{"formula": "titanium platinum silicide TiPtSi", "sg": "Pnma, no. 62", "case": "r2SCAN structure, axes b < a < c", "xc": "r2SCAN + SOC + Boltzmann transport with a constant mean free path", "remark": "the same calculation in r2SCAN missed its lab check; a component's sign depends on the scattering that is assumed", "ordinary Hall coefficient R0 at 295 K in a weak field parallel to a (negative for electron-like carriers) [×10⁻¹⁰ m³/C]": 3.62, "ordinary Hall coefficient for B ∥ b and ωcτ ≪ 1 at 295 K (RH < 0 for electrons) [×10⁻¹⁰ m³/C]": 95.0, "ordinary Hall coefficient R0 in the low-field limit (T = 295 K, H ∥ c, negative for electrons) [×10⁻¹⁰ m³/C]": 44.1, "orientation-averaged normal Hall coefficient at 295 K (low field, negative for n-type conduction) [×10⁻¹⁰ m³/C]": 47.6}
{"formula": "Ru (0001), bare", "case": "RuO4 adsorbed on a full inhibitor layer of 1,2,4-triazole (bound by triazole → C2H3N3*; 3.8 per nm²), less one molecule per cell,, 1.57 nm² cell", "xc": "r2SCAN+rVV10", "d_min(O_molecule–Ru_surface) [Å]": 1.98, "z(Ru, precursor) − z(top heavy atom, undisturbed layer) [Å]": 0.4, "net Bader charge of the adsorbed molecule [e]": -1.46}
{"formula": "alpha-Al2O3", "sg": "R-3c", "case": "vacancy of Al, in its lowest form at each charge", "xc": "HSEsol", "remark": "the supercell may bias an open shell's anisotropy; not checked against measurements", "rate of change of the formation energy with equibiaxial tensile strain in (001), charge -2, Fermi level at the top of the valence band [meV/%]": -229, "strain sensitivity of the defect formation energy under [100] uniaxial tensile stress, signed minimum over orientations (q = -2, Fermi level at VBM) [meV/%]": -95, "upper limit over orientations of the formation energy vs. tensile strain slope, uniaxial stress along [100], charge -2, Fermi energy at the valence band edge [meV/%]": -65}
{"formula": "breakdown of CHOH already adsorbed on Al/Rh-terminated RhAl(110) into CH* and OH*", "xc": "harmonic transition-state theory on rev-vdW-DF2", "remark": "this method missed its lab check on barriers", "log10 of the forward rate constant in s⁻¹ at 200 °C": 9.8, "log10 of the forward rate constant in s⁻¹ at 300 °C": 10.3, "log10 of the forward rate constant in s⁻¹ at 400 °C": 10.7, "300 °C reverse rate constant per site at unit coverages, log10(k/s⁻¹)": 5.2}
{"formula": "ScF3 (100) facet at its site of sixfold coordination", "case": "reaction Sc* + 3 F* + 2 Sn(acac)2(g) → Sc vacancy + ScF(acac)2(g) + 2 SnF(acac)(g) at a top Sc atom (originally bonded to 6 F), 1.62 nm² cell", "xc": "RPBE//r2SCAN+rVV10", "remark": "r2SCAN+rVV10 missed its lab check on which materials etch; includes a rearrangement of the surface; the vacancy's form may be peculiar to r2SCAN+rVV10", "ΔE_rxn per atom removed (overall reaction) [eV]": 2.40}
{"formula": "CuAl", "sg": "C2/m", "case": "(310) surface, outer planes as cut: Al/Cu/Al/Cu at depths of 0.0/0.3/0.7/0.9 Å, axes: 12.1 × 4.1 × 6.9 Å", "xc": "RPBE//rev-vdW-DF2", "remark": "not checked against measurements", "electron work function [eV]": 4.41}
{"formula": "amorphous SiO2 after drying, with exposed, strained Si and a free OH coverage of 1.4 per nm²", "case": "AsH3 adsorbed, 1.45 nm² cell, gas at 10 Pa", "xc": "transition-state theory on optB88-vdW//r2SCAN+rVV10", "remark": "not checked against measurements; one patch of a glass that a learned potential made; the slab has a lower form", "log10 of the equilibrium fractional coverage by the intact molecule at 250 °C, ignoring reactions": -7.9}
{"formula": "fcc Cu Σ5 (310)[001] symmetric tilt grain boundary with H segregant", "case": "1.24 solute atoms per nm²", "xc": "PBEsol", "remark": "the same calculation in r2SCAN missed its lab check", "strongest-binding-site segregation energy, relative to the most stable site in bulk Cu (negative if bound) [eV]": -0.21}